Computed values

crystal	space group	case	functional	remark	calculated band-gap energy [eV]	lab value
monoclinic Ga4InP4As	Cm	-	DFT-HSE06	-	2.03	-
monoclinic CrRh3As4	Pm	-	DFT-HSE06	-	0.00	-
orthorhombic MoW5Ta6	Immm	-	HISS	-	0.00	-
orthorhombic Co6TaTi	Pmm2	-	PBEsol+DMFT	-	0.00	-
Sr2LaRh	R3m	(11-20) surface, 4.1 Å film	N12	-	0.00	-
Nb3TiC2Ge2	P3m1	(11-20) surface, 4.7 Å film	HSE12s	-	0.00	-
Hg2Zn2S3Se	Cm	(010) surface, 8.0 Å film	DFT-PBEsol	-	1.45	-
monoclinic Cd5ZnS2SeTe3	Cm	-	rSCAN	-	0.75	-
hexagonal Ir	P63/mmc	(0001)-oriented surface, thickness t = 6.6 Å	optPBE-vdW	-	0.00	bulk Ir (fcc, Fm-3m): band gap = 0 eV (a metal, no gap)
cubic Ga2Ti6C	Fm-3m	(111)-oriented surface, thickness t = 4.7 Å	DFT-HSE06	-	0.00	-
monoclinic Sb16TeSe5	P2/m	-	HSEsol	-	0.00	-
hexagonal Pd3V4	P6/mmm	-	HISS+SOC	-	0.00	-
monoclinic BiMgS2Br	C2/m	(100)-oriented surface, thickness t = 6.3 Å	HISS	-	2.42	-
cubic Au3RhMn4Sb4	P-43m	-	PBEsol+DMFT	-	0.00	-
orthorhombic Cu2Np2RbCsS6	Amm2	-	DFT (LDA)	-	0.00	-
tetragonal IrRuO4	I41md	-	DFT-HSE06	-	0.00	-
tetragonal Zn5CuAg4	P4/mmm	(110)-oriented surface, thickness t = 4.2 Å	HISS	-	0.00	-
monoclinic GeSeTe	C2/m	two-dimensional crystal, 1 ML	HSE06+D3(BJ)	-	0.00	-
trigonal TiWC2	P31m	(10-10)-oriented surface, thickness t = 14.8 Å	DFT-HSE06	-	0.00	-
monoclinic BiAuBaSe3	P21/m	(100)-oriented surface, thickness t = 8.4 Å	TASK	-	0.00	-
tetragonal Sn2GaSb	I-42d	-	DFT-HSE06	-	0.00	-
monoclinic NbTaY6O14	C2	-	DFT-HSE06	-	4.67	-
Zr3Au2Zn4	-	(001) film, about 14 Å thick ({10-11} on the underlying hexagonal axes), with Cu for the outermost Zn	DFT-r2SCAN	-	0.00	-
monoclinic Cd2Mg2Te3Se	C2	-	DFT-HSE06	-	2.27	-
Sn2STe	Pmc21	(010) surface, 9.2 Å film	HISS	doubtful: the cells may differ in a second way, such as a distortion that only some of them made, so their differences needn't come from the stated change	1.35	-
ZrS2	Fd-3m	(001) surface, 5.1 Å film	MS-B86bl	-	1.64	bulk ZrS2 (P-3m1): band gap = 1.7 eV
corundum-type Ga2O3	-	(11-20)-oriented surface, thickness t = 7.5 Å	HISS	-	4.35	bulk Ga2O3 (α, corundum, R-3c): band gap = 5.1 eV
orthorhombic Zn5Rh6B	Immm	(001)-oriented surface, thickness t = 12.2 Å	DFT-HSE06	-	0.00	-
hexagonal PtGdP	P-6m2	(11-20)-oriented surface, thickness t = 8.2 Å	DFT-HSE06	-	0.00	-
tetragonal Al3ZnNi4	P4/mmm	(110)-oriented surface, thickness t = 4.0 Å	AM05	-	0.00	-
tetragonal GaRhSr	P4/nmm	(101)-oriented surface, thickness t = 7.5 Å	DFT-r2SCAN	-	0.00	-
monoclinic Al8GaInAs4Sb6	Pm	-	WC	-	0.00	-